DFT results

Mg1 Ni1 Zr1 (space group P-62m, No. 189)
functional: LDA
DOS within ~0.2 eV of EF: 0.806 states/eV per atom

Ba2 Cu2 Mn1 O2 Se2 (space group I4/mmm, No. 139)
functional: PBEsol
enthalpy of formation: -1.43 eV atom⁻¹

Pb2SnZnTe4 (space group R-3m)
functional: HSE06
remark: doubtful: it includes the strain energy of another functional's geometry
enthalpy of formation: -0.34 eV atom⁻¹

Al2 N1 P1 (space group R3m, No. 160), -0.8% (10-10) biaxial strain
functional: sX-LDA
computed bandgap energy: 0.00 eV

TiCoPtCu (space group Pmmm), at 6 GPa
functional: LDA+SOC
volume per atom: 12.0 A^3/atom

Ce2 Ir3 Pd1 Si4 (space group P-4m2, No. 115)
functional: SevenNet-0 (machine-learned potential)
enthalpy of formation: -1.03 eV atom⁻¹

F3 Mo1 (space group Pm-3m, No. 221)
functional: AM05
maximum site-projected spin moment: 2.474 μB
experiment: F3 Mo1 (distorted ReO3 type, R-3c): ordered moment = 3 μB (for Mo)

Mo1 O8 Sr1 V2 (space group C2/m, No. 12)
functional: MACE-MPA-0 (machine-learned potential)
min. optical phonon freq. at Γ (imag. as negative): -70.40 1/cm